According to GGA-PBEsol, Cu substituting for Pt in Co4Pt4Ni in I4/mmm (1 in 12) has a D(E) averaged from about 0.4 eV below to about 0.4 eV above EF of 1.070 states/eV per atom, a spin polarization near EF of -45.70 %, a total spin magnetic moment of the cell of 26.55 Bohr magnetons and a maximum spin magnetic moment on a single atom of 1.876 Bohr magnetons.
At the r²SCAN level, a (001)-oriented V2Ni13 surface in No. 2 (film thickness 12.3 Å) shows an E_surf of 2.71 J/m^2.